Relaxed structures from a DFT study of an ordered monolayer of the alcohol C8H18O (R-OH → RO* + ½ H2, R = octyl) on bare Au(111)

They can include metastable forms, forms that only their symmetry keeps from distorting, and reference structures, such as a clean host or a free molecule. Many lattices were held, and may come from another functional. Learned potentials proposed many of the starting structures, and made any amorphous part.

A slab (20 Au, 16 C, 34 H and 2 O atoms), relaxed in rev-vdW-DF2 with the first 10 atoms held:
72
Lattice="-1.4497 7.5328 0 -4.3491 -2.5109 0 0 0 36" pbc="T T F"
Au -4.349 -0.837 1
Au -1.45 -0.837 1
Au -2.899 1.674 1
Au -4.349 4.185 1
Au -1.45 4.185 1
Au -2.899 -1.674 3.367
Au -4.349 0.837 3.367
Au -1.45 0.837 3.367
Au -2.899 3.348 3.367
Au -1.45 5.859 3.367
Au -2.867 0.002 5.746
Au -1.446 2.501 5.749
Au -5.759 4.988 5.709
Au -4.311 2.487 5.787
Au -2.859 5.019 5.756
Au -4.339 -0.91 8.069
Au -1.511 -0.757 8.109
Au -1.401 4.012 8.142
Au -4.204 4.273 8.093
Au -2.932 1.66 8.203
O -1.387 5.886 9.54
O -2.757 1.485 10.305
H -3.531 -0.462 10.512
H -4.717 0.844 10.716
C -3.654 0.579 10.914
C -1.296 5.999 10.969
H -5.71 4.565 11.229
H -4.644 3.121 11.268
H -2.37 4.164 11.35
H -3.378 5.63 11.388
C -2.392 5.221 11.683
C -3.409 0.567 12.419
H -2.384 0.208 12.62
H -4.368 -1.331 12.84
H -3.449 1.612 12.78
H -1.108 2.563 12.888
C -4.439 -0.276 13.168
C -2.212 5.307 13.204
H -1.203 4.939 13.471
H -2.235 6.369 13.515
H -3.223 3.464 13.72
H -4.266 4.889 13.76
C -3.251 4.531 14.013
C -4.269 -0.192 14.684
H -3.255 -0.535 14.965
H -4.319 0.872 14.991
H -0.907 0.457 15.171
H -1.976 1.862 15.174
C -0.963 1.524 15.464
C -3.027 4.648 15.522
H -2.005 4.299 15.766
H -3.053 5.716 15.812
H -3.995 2.8 16.102
H -5.064 4.205 16.115
C -4.039 3.875 16.368
C -0.799 1.647 16.979
H -4.131 -1.19 17.267
H -0.864 2.715 17.265
H -1.746 -0.22 17.498
H -2.846 1.156 17.458
C -1.832 0.848 17.771
C -3.808 4.032 17.872
H -2.77 3.741 18.112
H -3.89 5.102 18.141
H -4.675 2.138 18.522
H -1.477 6.003 18.509
C -4.78 3.217 18.723
C -1.685 1.006 19.283
H -0.689 0.675 19.621
H -1.804 2.06 19.585
H -2.439 0.415 19.829
H -4.605 3.372 19.8

A slab (20 Au, 16 C, 34 H and 2 O atoms), relaxed in rev-vdW-DF2 with the first 10 atoms held:
72
Lattice="-1.4497 7.5328 0 -4.3491 -2.5109 0 0 0 36" pbc="T T F"
Au -4.349 -0.837 1
Au -1.45 -0.837 1
Au -2.899 1.674 1
Au -4.349 4.185 1
Au -1.45 4.185 1
Au -2.899 -1.674 3.367
Au -4.349 0.837 3.367
Au -1.45 0.837 3.367
Au -2.899 3.348 3.367
Au -1.45 5.859 3.367
Au -5.76 5.02 5.734
Au -2.871 4.987 5.729
Au -2.888 -0.007 5.75
Au -4.329 2.494 5.76
Au -1.409 2.48 5.781
Au -2.826 1.603 8.131
Au -1.529 4.163 8.128
Au -4.342 4.258 8.121
Au -2.854 6.679 8.081
Au -4.34 -0.835 8.189
O -4.389 2.512 9.676
O -4.324 -1.066 10.285
H -3.704 6.214 10.555
H -2.841 0.35 10.74
C -3.118 -0.709 10.931
C -4.573 2.521 11.094
H -1.103 5.669 11.324
H -4.809 1.486 11.414
H -2.46 2.448 11.536
H -3.154 4.085 11.538
C -3.347 3.037 11.84
C -3.281 -0.932 12.431
H -3.518 -1.996 12.616
H -4.16 -0.353 12.769
H -2.629 6.405 12.924
H -1.778 0.532 12.967
C -2.047 -0.509 13.226
C -3.565 2.943 13.354
H -3.821 1.899 13.617
H -4.451 3.548 13.632
H -1.489 2.779 13.947
H -2.11 4.434 13.967
C -2.376 3.388 14.208
C -2.265 -0.626 14.734
H -3.142 -0.011 15.019
H -3.982 5.864 14.989
H -0.788 0.849 15.307
H -1.633 6.721 15.294
C -1.06 -0.192 15.567
C -2.654 3.256 15.707
H -2.933 2.209 15.933
H -3.543 3.865 15.967
H -0.598 3.054 16.352
H -1.199 4.715 16.378
C -1.485 3.67 16.601
C -1.307 -0.295 17.072
H -2.182 0.33 17.339
H -3.039 6.199 17.329
H -4.163 -1.354 17.644
H -5.041 4.51 17.662
C -0.108 0.128 17.919
C -1.787 3.532 18.095
H -2.099 2.494 18.307
H -2.658 4.166 18.349
H -4.088 0.74 18.792
H -4.629 2.433 18.797
C -4.952 1.397 18.985
C -0.375 0.05 19.422
H -1.205 0.716 19.712
H -2.102 6.559 19.723
H -3.839 -2.166 20.008
H -0.853 3.823 20.054

A slab (20 Au, 16 C, 34 H and 2 O atoms), relaxed in rev-vdW-DF2 with the first 10 atoms held:
72
Lattice="-1.4497 7.5328 0 -4.3491 -2.5109 0 0 0 36" pbc="T T F"
Au -4.349 -0.837 1
Au -1.45 -0.837 1
Au -2.899 1.674 1
Au -4.349 4.185 1
Au -1.45 4.185 1
Au -2.899 -1.674 3.367
Au -4.349 0.837 3.367
Au -1.45 0.837 3.367
Au -2.899 3.348 3.367
Au -1.45 5.859 3.367
Au -2.834 -0.059 5.727
Au -4.306 2.48 5.735
Au -5.74 4.979 5.741
Au -1.363 2.494 5.752
Au -2.841 4.969 5.796
Au -2.8 1.603 8.001
Au -4.114 -0.9 8.143
Au -4.16 4.124 8.146
Au -2.725 6.505 8.105
Au -1.287 3.957 8.253
O -1.161 0.534 9.702
O -4.921 2.944 9.878
H -3.006 2.413 10.598
C -4.032 2.65 10.956
C -0.772 0.284 11.051
H -5.483 5.103 11.087
H -2.775 5.742 11.135
H -4.418 0.558 11.234
H -0.963 1.215 11.622
H -3.954 3.568 11.578
C -1.513 -0.869 11.719
H -2.6 -0.676 11.698
C -4.573 1.5 11.793
H -1.317 4.14 11.896
H -2.831 1.336 13.078
H -1.361 6.403 13.143
C -3.928 1.436 13.179
C -2.462 6.515 13.161
H -2.842 4.401 13.467
H -4.243 -0.667 13.573
H -1.203 -0.073 13.707
H -4.096 2.4 13.696
C -3.052 5.362 13.973
H -4.153 5.451 14.014
C -4.467 0.304 14.052
H -1.222 2.882 14.098
H -1.381 5.272 15.338
H -2.793 0.267 15.419
C -2.485 5.327 15.395
C -3.898 0.314 15.47
H -2.752 3.214 15.775
H -4.169 -1.795 15.867
H -2.709 6.288 15.897
H -4.135 1.281 15.952
C -4.411 -0.828 16.348
H -4.102 4.214 16.316
C -2.997 4.177 16.261
H -1.167 1.725 16.397
H -1.311 4.182 17.605
H -2.731 -0.817 17.699
C -2.413 4.194 17.676
C -3.835 -0.81 17.764
H -2.653 2.062 18.069
H -5.539 4.59 18.134
H -2.673 5.149 18.168
H -4.101 0.143 18.258
C -2.883 3.028 18.545
C -4.306 -1.981 18.625
H -3.972 3.065 18.709
H -1.044 0.576 18.799
H -2.397 3.038 19.534
H -3.811 -1.988 19.609

A slab (12 Au, 8 C, 17 H and 1 O atoms), relaxed in rev-vdW-DF2 with the first 6 atoms held:
38
Lattice="0 5.0219 0 -4.3491 -2.5109 0 0 0 36" pbc="T T F"
Au -1.45 -0.837 1
Au -2.899 1.674 1
Au 0 1.674 1
Au -2.899 -1.674 3.367
Au -1.45 0.837 3.367
Au 0 3.348 3.367
Au -0.014 0.007 5.741
Au -2.911 -0.031 5.759
Au -1.426 2.544 5.766
Au -2.846 1.642 8.023
Au -4.227 -0.827 8.191
Au -1.411 4.078 8.228
O -0.547 0.35 9.905
H -2.23 1.469 10.53
C -1.307 0.988 10.934
H -0.23 2.853 10.927
H -1.636 0.206 11.649
C -0.437 2.024 11.634
H -3.81 -0.963 11.853
H -2.004 3.077 12.707
H -4.212 1.886 12.926
C -1.039 2.58 12.924
H -1.274 1.749 13.616
C -0.095 3.564 13.617
H -3.476 0.546 13.807
H -1.596 -0.384 14.748
C -0.636 4.119 14.933
H -3.791 -1.607 14.961
C -4.017 2.562 15.63
H -0.878 3.281 15.614
H -3.05 2.046 15.791
H -1.148 1.098 16.811
H -3.319 -0.123 17.03
C -0.185 0.577 16.97
H -0.411 4.743 17.632
C -3.551 -0.994 17.664
H -2.598 3.515 17.877
H -3.95 -0.62 18.62

A slab (12 Au, 8 C, 17 H and 1 O atoms), relaxed in rev-vdW-DF2 with the first 6 atoms held:
38
Lattice="0 5.0219 0 -4.3491 -2.5109 0 0 0 36" pbc="T T F"
Au -1.45 -0.837 1
Au -2.899 1.674 1
Au 0 1.674 1
Au -2.899 -1.674 3.367
Au -1.45 0.837 3.367
Au 0 3.348 3.367
Au -0.025 0.007 5.729
Au -2.917 -0.038 5.762
Au -1.432 2.539 5.775
Au -2.902 1.643 8.007
Au -4.271 -0.851 8.2
Au -1.427 4.075 8.229
O -0.701 0.324 9.973
H -2.369 1.602 10.181
H -2.944 -0.815 10.801
C -1.692 0.934 10.79
C -2.566 -0.068 11.529
H -1.175 1.608 11.504
H -3.457 0.478 11.896
H -1.004 3.698 12.347
C -1.888 -0.765 12.704
H -3.187 2.527 12.747
H -1.507 -0.003 13.411
C -2.839 3.315 13.44
H -3.749 -1.143 13.726
H -1.315 2.132 14.424
H -3.479 0.915 14.749
C -2.235 2.686 14.694
C -3.196 1.747 15.421
H -1.912 3.487 15.384
H -4.137 2.289 15.638
H -1.688 0.645 16.509
C -2.631 1.182 16.724
H -3.885 -0.601 16.791
C -3.604 0.246 17.438
H -2.357 2.018 17.394
H -0.184 3.287 17.709
H -3.17 -0.166 18.363

A slab (12 Au, 8 C, 17 H and 1 O atoms), relaxed in rev-vdW-DF2 with the first 6 atoms held:
38
Lattice="0 5.0219 0 -4.3491 -2.5109 0 0 0 36" pbc="T T F"
Au -1.45 -0.837 1
Au -2.899 1.674 1
Au 0 1.674 1
Au -2.899 -1.674 3.367
Au -1.45 0.837 3.367
Au 0 3.348 3.367
Au -1.446 2.519 5.732
Au -4.338 -2.489 5.771
Au -2.925 0.012 5.766
Au -1.463 -0.812 8.072
Au -2.996 1.812 8.14
Au -4.275 -0.695 8.211
O -1.553 1.293 9.809
H -0.791 3.716 10.854
C -1.811 1.829 11.106
H -2.826 2.274 11.128
H -4.134 -0.088 11.551
C -0.799 2.869 11.571
H -1.817 0.982 11.825
H -4.341 -2.337 12.919
H -2.148 -1.174 12.945
C -1.152 3.364 12.976
C -0.145 4.332 13.593
H -3.508 1.324 13.676
H -1.266 2.493 13.652
H -1.566 0.312 14.877
H -3.762 -0.881 14.98
C -0.584 -0.193 14.971
C -3.943 -1.753 15.639
H -0.76 3.961 15.634
H -2.962 2.765 15.744
H -1.037 1.756 16.898
C -0.062 1.247 17.01
H -3.223 0.564 17.062
C -3.418 -0.323 17.687
H -0.251 0.373 17.661
H -2.45 -0.821 17.859
H -3.791 0.028 18.662

A slab (28 Au, 16 C, 34 H and 2 O atoms), relaxed in rev-vdW-DF2 with the first 14 atoms held:
80
Lattice="-2.8994 10.0437 0 -4.3491 -2.5109 0 0 0 36" pbc="T T F"
Au -4.349 -0.837 1
Au -1.45 -0.837 1
Au -2.899 1.674 1
Au -4.349 4.185 1
Au -1.45 4.185 1
Au -5.799 6.696 1
Au -2.899 6.696 1
Au -2.899 -1.674 3.367
Au -4.349 0.837 3.367
Au -1.45 0.837 3.367
Au -5.799 3.348 3.367
Au -2.899 3.348 3.367
Au -4.349 5.859 3.367
Au -2.899 8.37 3.367
Au -1.446 2.56 5.741
Au -4.363 7.585 5.73
Au -2.876 0.018 5.758
Au -0.025 0.029 5.771
Au -4.365 2.54 5.789
Au -2.888 5.046 5.762
Au -5.759 5.06 5.751
Au -2.897 6.855 8.049
Au -4.377 -0.728 8.144
Au -2.883 1.759 8.098
Au -1.476 -0.737 8.226
Au -1.367 4.317 8.223
Au -4.399 4.358 8.18
Au -5.81 6.834 8.158
O -2.911 4.207 9.901
O -4.208 9.048 10.315
H -2.892 6.262 10.412
H -3.983 -0.246 10.51
H -1.806 1.003 10.729
H -5.173 5.339 10.75
C -3.035 5.252 10.872
C -1.922 -0.027 11.137
C -3.392 -0.28 11.459
C -4.401 5.194 11.536
H -2.227 5.123 11.618
H -3.506 -1.306 11.853
H -4.553 4.174 11.941
H -3.905 1.758 11.968
H -1.358 -0.043 12.097
H -1.711 3.007 12.199
H -4.468 7.248 12.192
C -3.919 0.76 12.449
H -6.749 6.251 12.502
C -4.596 6.241 12.631
C -0.962 2.989 13.013
H -3.207 0.827 13.297
C -5.974 6.122 13.282
H -0.986 1.963 13.429
H -3.811 6.129 13.403
H -5.674 2.501 13.709
H -6.105 5.09 13.665
H -3.501 3.785 13.993
H -6.09 8.146 14.049
C -1.345 3.98 14.114
H -1.123 -0.463 14.285
C -6.212 7.111 14.423
C -2.705 3.715 14.758
H -4.915 1.447 14.901
H -2.736 2.674 15.131
C -3.242 9.474 15.064
H -5.431 6.977 15.197
H -2.977 5.712 15.544
H -3.357 8.444 15.457
H -0.471 1.459 15.797
H -5.192 4.502 15.838
C -3.017 4.669 15.912
H -2.785 0.428 15.989
C -0.615 0.433 16.185
C -4.371 4.407 16.567
H -2.217 4.588 16.671
C -2.018 0.297 16.771
H -4.21 -2.209 16.983
H -4.418 3.386 16.982
H -2.17 -0.702 17.211
H -4.567 5.113 17.389
H -2.211 1.045 17.557

A slab (28 Au, 16 C, 34 H and 2 O atoms), relaxed in rev-vdW-DF2 with the first 14 atoms held:
80
Lattice="-2.8994 10.0437 0 -4.3491 -2.5109 0 0 0 36" pbc="T T F"
Au -4.349 -0.837 1
Au -1.45 -0.837 1
Au -2.899 1.674 1
Au -4.349 4.185 1
Au -1.45 4.185 1
Au -5.799 6.696 1
Au -2.899 6.696 1
Au -2.899 -1.674 3.367
Au -4.349 0.837 3.367
Au -1.45 0.837 3.367
Au -5.799 3.348 3.367
Au -2.899 3.348 3.367
Au -4.349 5.859 3.367
Au -2.899 8.37 3.367
Au -5.79 5.068 5.691
Au -2.842 5.057 5.746
Au -4.351 7.604 5.718
Au -2.925 0.061 5.787
Au -0.021 0.058 5.766
Au -4.325 2.551 5.767
Au -1.437 2.54 5.873
Au -1.389 -0.675 8.141
Au -4.35 4.434 8.077
Au -5.775 6.8 8.071
Au -2.899 6.889 8.148
Au -2.846 1.935 8.236
Au -1.499 4.456 8.206
Au -4.356 -0.701 8.256
O -2.756 -0.671 9.924
O -4.36 1.834 9.927
H -4.71 3.855 10.411
H -5.663 7.331 10.472
H -3.336 8.198 10.576
H -2.276 3.212 10.8
C -4.398 2.892 10.886
C -5.452 8.347 10.891
C -4.026 8.39 11.426
H -5.184 2.636 11.629
C -3.058 3.09 11.577
H -3.281 -1.535 11.713
H -3.813 9.418 11.771
H -2.661 1.01 11.973
H -3.099 4.051 12.129
H -3.897 6.354 12.157
H -5.948 4.884 12.284
H -4.884 -0.276 12.429
C -2.676 1.963 12.533
C -3.748 7.383 12.54
C -2.333 7.525 13.104
C -1.326 2.21 13.204
H -3.46 1.864 13.309
H -4.482 7.513 13.36
H -6.543 6.05 13.468
H -1.325 3.223 13.657
H -0.98 0.169 13.846
H -2.114 5.507 13.86
H -4.216 4.134 14.059
H -3.181 -1.062 14.195
C -2.022 6.545 14.236
C -0.979 1.186 14.284
C -4.985 4.231 14.848
C -3.983 -1.065 14.96
H -2.789 6.646 15.027
H -1.778 1.181 15.05
H -4.896 5.267 15.23
H -3.981 -0.047 15.396
H -4.751 2.215 15.591
H -6.559 6.946 15.623
H -2.5 3.377 15.818
H -4.373 8.202 15.944
C -4.671 3.249 15.977
C -3.639 -2.078 16.052
C -3.287 3.466 16.585
C -5.178 8.224 16.696
H -4.429 -2.061 16.826
H -5.443 3.339 16.764
H -3.204 4.474 17.025
H -2.252 -0.827 17.175
H -3.066 2.734 17.378
H -4.939 7.473 17.467

A slab (28 Au, 16 C, 34 H and 2 O atoms), relaxed in rev-vdW-DF2 with the first 14 atoms held:
80
Lattice="-7.2484 2.5109 0 -5.7987 -5.0219 0 0 0 36" pbc="T T F"
Au -8.698 -3.348 1
Au -5.799 -3.348 1
Au -10.148 -0.837 1
Au -7.248 -0.837 1
Au -4.349 -0.837 1
Au -1.45 -0.837 1
Au -5.799 1.674 1
Au -7.248 -4.185 3.367
Au -11.598 -1.674 3.367
Au -8.698 -1.674 3.367
Au -5.799 -1.674 3.367
Au -2.899 -1.674 3.367
Au -7.248 0.837 3.367
Au -4.349 0.837 3.367
Au -7.227 -2.53 5.73
Au -8.702 -0.035 5.746
Au -5.781 -0.01 5.746
Au -2.907 -0.013 5.732
Au -7.228 2.478 5.741
Au -10.144 -2.535 5.786
Au -4.319 -2.54 5.766
Au -8.528 -3.312 8.088
Au -4.332 -0.961 8.109
Au -7.19 -0.829 8.139
Au -1.463 -0.849 8.105
Au -5.771 -3.356 8.182
Au -10.091 -0.891 8.167
Au -5.942 1.713 8.194
O -4.274 0.888 9.561
O -9.907 -1.04 10.249
H -2.995 -1.518 10.61
H -8.212 -2.793 10.942
H -2.045 0.483 10.935
H -4.358 -2.6 11.018
C -3.244 -2.521 11.021
C -4.142 0.98 10.993
H -10.588 -3.218 11.343
C -8.496 -3.766 11.388
H -4.503 0.03 11.436
H -7.908 -0.613 11.994
H -8.215 1.126 12.083
C -9.963 -0.1 12.448
C -8.46 0.157 12.564
H -6.172 -4.205 12.831
C -8.284 -3.732 12.902
H -6.523 -2.474 12.882
H -10.211 -1.095 12.862
H -3.267 -1.874 13.063
C -6.834 -3.45 13.301
H -8.942 -2.964 13.349
H -2.802 0.324 13.341
H -5.909 -0.303 13.683
H -6.256 1.43 13.723
C -7.996 0.175 14.02
C -6.508 0.467 14.209
H -8.242 -0.796 14.492
H -8.585 0.932 14.576
H -11.75 -1.42 14.729
C -6.607 -3.451 14.816
H -4.846 -2.201 14.774
H -6.921 -4.428 15.234
C -5.155 -3.173 15.203
H -7.266 -2.696 15.288
H -10.161 -3.254 15.414
H -4.014 0.04 15.397
C -6.102 0.516 15.683
C -4.619 0.812 15.908
H -6.361 -0.446 16.165
H -6.711 1.284 16.2
H -3.107 -1.903 16.637
H -10.014 -1.134 16.601
C -4.891 -3.159 16.708
C -3.425 -2.879 17.041
H -5.196 -4.128 17.145
H -5.536 -2.397 17.186
C -4.232 0.875 17.384
H -3.157 1.084 17.512
H -10.59 -3.354 17.908
H -4.451 -0.077 17.894
H -10.494 -0.355 18.128
